Simulation summary

DFT (r2SCAN) gives LiTl2SbO6 (space group R3) a me* (∥ ab) of 0.26 m_0 and an effective electron mass in the c direction of 0.29 m_0.
r2SCAN shifted to the HSE06 gap gives CsCuGeF6 (space group C2) a principal refractive index at 589 nm (21° from a) of 1.44, a refractive index (589 nm, 20° from c) of 1.46 and a refractive index nb at 589 nm of 1.46.
r2SCAN+rVV10 gives BiSbTe (space group Pnma) a single-crystal elastic constant C11 of 42.4 GPa, a single-crystal elastic constant C12 of 25.2 GPa, a single-crystal elastic constant C13 of 14.3 GPa, a single-crystal elastic constant C22 of 76.8 GPa, a single-crystal elastic constant C23 of 19.6 GPa and a single-crystal elastic constant C33 of 36.9 GPa.
r2SCAN+rVV10 gives HgZnSe2 (space group Pmn2_1) an E_f of -0.51 eV atom⁻¹.
DFT (r2SCAN) gives Zr2Co2Ag (space group P4/mbm) a mean Zr Bader volume of 14.3 Å³, a mean Co Bader volume of 16.8 Å³ and a mean Ag Bader volume of 21.4 Å³.
r2SCAN + SOC gives Na2SnTeO6 (space group P-31c) an energy separation of the spin-split valence bands of 0.00 meV, a coefficient α of the SOC-induced valence-band spin splitting of 0.00 eV Å, a conduction-band spin splitting of 0.00 meV and a coefficient α of the linear-in-k spin splitting in the conduction band of 0.00 eV Å.
DFT (r2SCAN) gives BaReO4F (space group C2/m) an E_f of -2.55 eV atom⁻¹.
DFT (r2SCAN) gives Ag(IO3)2 (space group P2_1) a 4d orbital population per Ag atom (occupied states) of 9.4, a mean energy of the filled silver 4d states measured from the valence band edge of -2.75 eV, a 5p orbital population per I atom (occupied states) of 2.2, a mean energy of the filled iodine 5p states measured from the valence band edge of -5.50 eV, a 2p orbital population per O atom (occupied states) of 4.9 and a mean energy of the filled oxygen 2p states measured from the valence band edge of -2.91 eV.